Simulation summary

r2SCAN predicts that an O atom (bonded to 1 In, 1 Ga and 2 Zn; to 1 In, 1 Ga and 1 Zn without the defect; 3.87 Å from the defect) at an O vacancy (charge +2; the missing O was bonded to 2 Ga and 2 Zn; nearest metals Ga at 2.1 Å, Zn at 2.2 Å, Zn at 2.3 Å, Ga at 2.3 Å and In at 3.4 Å) in amorphous phase of InGaZnO4 (3 K/ps quench) (remark: such values missed their lab check; a learned potential made the glass; the sign means little, as η is near 1) has a ¹⁷O quadrupolar coupling constant C_Q of 3.00 MHz and an asymmetry parameter of the nuclear quadrupole interaction of 0.99.